Simulation summary

We ran rev-vdW-DF2 on HfCp2(NH)Cl adsorbed on Hf/N-terminated HfN(100) and found that its longest C-C bond length in the adsorbate is 1.46 angstrom, its d(Hf–Cl) in the adsorbate is 2.83 angstrom and its d(Hf–N) in the adsorbate is 2.01 angstrom. When cyclo[CH2CH2CH2CH2CH2CH2CH2CH2] adsorbed on Rh(100) is calculated with rev-vdW-DF2, the longest C-C bond length in the adsorbate is 1.54 angstrom. When Co(CH2CHCH2)(CO)3 adsorbed on Co/Si-terminated CoSi(100) precovered with 5.1 CH3 per nm² (1.56 nm² cell) is calculated with rev-vdW-DF2, the longest C-C bond length in the adsorbate is 1.42 angstrom and the max. C-O bond length (adsorbate) is 1.23 angstrom.